## rock salt NbC
mBEEF results
mean density of states in a window of roughly ±0.4 eV centred on EF: 0.349 states/eV per atom

## FeSi2 in P4/mmm, Rh substituting for Si, 1 in 16
MACE-MPA-0 (machine-learned potential) results
substitution energy: 0.18 eV

## MoNiP in Pnma, (010) surface, 10.9 Å film
DFT-r2SCAN results
specific surface energy: 2.09 J m-2

## CuAg3 in P-6m2, (11-20) facet, d_slab = 4.2 Å
DFT (LDA) results
mean density of states in a window of roughly ±0.2 eV centred on EF: 0.292 states/eV per atom